Computed values

Crystal & Case & Functional & Remark & Cu 2p3/2 binding energy (referenced to the Fermi level, calibrated to one measured line) [eV] & Cu 2p3/2 chemical shift referenced to the substrate's own Cu 2p3/2 line [eV] \\
\hline
bare Cu(111) & surface Cu atom (bonded to 9 Cu, and to Cl of the adsorbate; level with the adsorbate-free surface's top heavy atom; one of 3 alike) beside reacted SiMe2Cl2 (split into C2H6ClSi (on Cu) and Cl (on Cu)), coverage 1.14 per nm² & RPBE ΔSCF on r2SCAN+rVV10 geometries & its lab check passed, but had no case like this; other products may be lower & 932.60 & -0.21 \\